Computed values

[r²SCAN] TiNiAl2 (space group P4/mmm): mean Bader charge on titanium atoms = 1.07 e, mean Bader charge on nickel atoms = -1.49 e, mean Bader charge on aluminum atoms = 0.21 e
[r²SCAN] FePd3 (space group I4/mmm): electronic density of states at the Fermi level N(E_F) = 0.46 per eV per atom
[r²SCAN] Y4NiPd (space group C2/c): heat of formation = -0.37 eV atom⁻¹
[r2SCAN shifted to the HSE06 gap] sulfoapatite Ba10(PO4)6S: n_∞ = 1.73, high-frequency relative permittivity = 2.99, refractive index at 589 nm = 1.75, birefringence Δn at long wavelengths = 0.008, birefringence at a wavelength of 589 nm = 0.011, Abbe number (ν_d) = 49